Computed values

With DFT (r2SCAN), we obtain for ZrMo2Si6 (space group C222) an a-axis length of 4.827 Å, a length of lattice vector b of 8.180 Å, a cell parameter along the c axis of 6.531 Å, a density of 5.816 g/cm^3 and an average nearest-neighbor distance of 2.553 Å.